Calculations on the reaction O-GaCl2* + Sb(SiMe3)3 → O-GaCl(Sb(SiMe3)2)* + SiMe3Cl (ligand swap with a co-reactant; following O-H* + GaCl3 → O-GaCl2* + HCl; the grafted Ga is bonded to one O and one OH of the surface) on hydroxylated α-cristobalite SiO$_{2}$(101) with 4.9 single silanols per nm² (1.63 nm² cell) with r2SCAN+rVV10 (remark: not checked against measurements) yield an E$_{a}$ from the adsorbed state of 1.29 eV, a saddle-point energy relative to the separated reactants of -0.15 eV and an E$_{b}$,rev referenced to the adsorbed products of 1.08 eV.